Computed values

* zinc-blende indium phosphide (F-43m), Cd–P defect pair (Cd_{In}–P_{In}), Cs-symmetric defect, net charge +1: HSE06 at r²SCAN's lattice (remark: further local modes may be missing) ⟨d(P–P)⟩ over 4 P neighbors of the defect P (64-site cell, single k-point) 2.259 Å